DFT results

hybrid DFT (HSE06) gives a N interstitial in beta-Si<sub>3</sub>N<sub>4</sub> [P6<sub>3</sub>/m, #176] (charge-state-specific ground-state geometry) (remark: the supercell may bias an open shell's anisotropy; not checked against measurements) a slope of the formation energy with tensile biaxial strain in the (001) plane (charge 0) of -422 meV/%, a slope of the formation energy with tensile strain under uniaxial stress along [100] (charge 0, minimum over orientations) of -201 meV/% and a slope of the formation energy with tensile strain under uniaxial stress along [100] (charge 0, maximum over orientations) of -21 meV/%.
CCSD(T)//ωB97X-D3(BJ) predicts that the gas-phase dissociative electron attachment e⁻ + InMe(OEt) → InMe + OEt⁻ (remark: not checked against measurements) has a thermochemical threshold energy at 0 K of 0.20 eV.
DFT (r2SCAN) gives vacant O site in amorphous In–Zn oxide (In:Zn = 1:2) (sample #4 (156 atoms), Fermi level at the CBM, relative to ½O<sub>2</sub>) (remark: a learned potential made the glass; not checked against measurements) a lowest formation energy plus long-range migration barrier (charge +2) of 2.42 eV.
ωB97M-V//ωB97X-D3(BJ) gives the gas-phase dissociation Nb(NtBu)(NEt2)2⁻ → Nb(NtBu)(NEt2)⁻ + NEt2 (remark: not checked against measurements; a ground state's spin is unsure; spin-contaminated) a dissociation energy at 0 K of 3.64 eV.
PBEsol ΔSCF on r²SCAN geometries gives Ge substituting for Al paired with H in an interstitial position in α-Al<sub>2</sub>O<sub>3</sub> (charge -2, atom: Al with 1 H at 1.72 Å and 6 O at 1.90 to 2.05 Å, 1.7 Å from the defect) (remark: such values missed their lab check, which had only other elements) a core-level Al 2p binding-energy shift (relative to the perfect crystal) of -0.70 eV.
DFT (PBEsol) predicts that Mg/Ta co-substituted wurtzite AlN with cation-site fractions of 16.7% Mg and 8.33% Ta (cell and ions relaxed to zero stress, single Al<sub>36</sub>Mg<sub>8</sub>Ta<sub>4</sub>N<sub>48</sub> SQS cell) (remark: not checked against measurements) has a lattice constant a of 3.189 Å and a lattice constant c of 5.030 Å.
DFT (r2SCAN) predicts that Al on Ga's site next to a vacancy of Zn in InGaZnO4 [P2/m] (Ga and Zn ordered in rows, charge -2) (remark: such values missed their lab check, which had only other elements) has an initial-state Zn 2p binding-energy shift from the perfect crystal (one atom 2.5 Å from the defect's centre) of -0.84 eV, an initial-state Zn 2p binding-energy shift from the perfect crystal (one atom 2.8 Å from the defect's centre) of -0.70 eV, an initial-state Ga 2p binding-energy shift from the perfect crystal (one atom 3.5 Å from the defect's centre) of -0.92 eV, an initial-state Zn 2p binding-energy shift from the perfect crystal (one atom 3.6 Å from the defect's centre) of -0.54 eV, an initial-state Ga 2p binding-energy shift from the perfect crystal (one atom 4.2 Å from the defect's centre, the lower in value of 2 sorts there) of -0.91 eV and an initial-state Ga 2p binding-energy shift from the perfect crystal (one atom 4.2 Å from the defect's centre, the higher in value of 2 sorts there) of -0.45 eV.
r²SCAN-D4/SMD//B3LYP-D4 gives the reaction of water with Si(OH)<sub>3</sub>–CH<sub>2</sub>SiH<sub>3</sub> (model compound for SiC or SiCO) that cleaves the Si–C linkage in aqueous solution (2 additional explicit water molecules, pure water, direct pathway without an adduct) (remark: this method missed its lab check) a Gibbs energy of the reactant complex relative to the separated reactants (25 °C) of 6.6 kJ/mol, a Gibbs energy of the transition state relative to the separated reactants (Si-O forms, Si-C breaks and H transfer, 25 °C) of 172.3 kJ/mol and a Gibbs energy of the product complex relative to the separated reactants (25 °C) of -76.8 kJ/mol.
r²SCAN-D4//ωB97X-D3(BJ) gives the gas-phase dissociative ionization e⁻ + SiH(NHtBu) → Si(NHtBu)⁺ + H + 2 e⁻ (remark: not checked against measurements) a thermochemical threshold energy at 0 K of 9.44 eV.
optB88-vdW//rev-vdW-DF2 predicts that HCOO adsorbed on Co(0001) (slab cell with a surface area of 0.85 nm²) (remark: not checked against measurements) has a mean formation energy per adsorbate (8.2 per nm², against H2O(g), CH4(g) and H2(g)) of 1.01 eV, a mean formation energy per adsorbate (9.4 per nm², against H2O(g), CH4(g) and H2(g)) of 1.28 eV and a mean formation energy per adsorbate (10.6 per nm², against H2O(g), CH4(g) and H2(g)) of 1.52 eV.
DFT (r2SCAN) predicts that Cl substituting for Al at the coincidence interface of NiAl(110) with bcc Ta(110) (one solute atom per 0.70 nm², matched at 2:3 surface cells, rotated by 0°, Ta strained by 0.1% and 0.1%) (remark: not checked against measurements; an idealized interface, with no sites tried inside the Ta) has a segregation energy from a substitutional site in bulk NiAl (negative if bound) (most stable site) of -1.75 eV.
HISS gives a substitutional nitrogen impurity (N_O) in an amorphous oxide of In and Ga in the atomic ratio 2:1 (at an O position whose bonds to In were 2.08, 2.14, 2.15 and 2.40 Å long before the defect was created) (remark: a learned potential made the glass; not checked against measurements, and a related check on crystals missed; a single hole may be bound too weakly; one site in one model) an effective correlation energy U of 1.06 eV.
r²SCAN-D4/SMD//B3LYP-D4 with no outer waters predicts that the aqueous conversion of [CeF3(OH)]⁻ (tetrahedral, doublet) to [CeF3(OH)(H2O)]⁻ (trigonal bipyramidal, doublet) (water gained or lost referenced to the liquid) (remark: not checked against measurements; Ce's f orbital was held fixed, which can move it by several kJ/mol) has a standard Gibbs energy change at 25 °C of -0.6 kJ/mol.
harmonic transition-state theory on rev-vdW-DF2 gives the reaction Ir(EtCp)(cod)* + H* → Ir(cod)* + EtCpH* on Al/Ir-terminated IrAl(110) (EtCpH: 1-ethylcyclopentadiene, cod: 1,5-cyclooctadiene) (remark: this method missed its lab check on barriers; the path may rise further; a lower path, on which other bonds change too, may exist; only an estimate, as no saddle converged) a log10 of the forward rate constant in s⁻¹ (200 °C, per site at unit coverages) of -5.1, a log10 of the forward rate constant in s⁻¹ (300 °C, per site at unit coverages) of -1.9, a log10 of the forward rate constant in s⁻¹ (400 °C, per site at unit coverages) of 0.3 and a log10 of the backward rate constant in s⁻¹ (300 °C, per site at unit coverages) of -17.6.
r²SCAN+rVV10 gives the band of the bend of SiH bonded to three Si (6 modes per cell) at the reacting site before the step N-H* + HfCl4 → N-HfCl3* + HCl on Si(100)-(2×1) with 0.5 ML NH<sub>2</sub> and 0.5 ML H (one of each on every dimer, NH<sub>2</sub> all on one side of the row) (1.2 nm² per periodic cell) (remark: not checked against measurements; this method's intensities are noisy on Si and Ge, and weak ones by twofold or more) an infrared intensity (per cell, field normal to the surface) of 1.0 km/mol.
r²SCAN+rVV10//rev-vdW-DF2 predicts that the reaction dmbd* + O* → CH3C(CH)C(CH2)CH3* + OH* on Ru(10-15) (dmbd: 2,3-dimethylbutadiene) (remark: not checked against measurements) has a reaction energy (each species adsorbed separately) of 0.53 eV.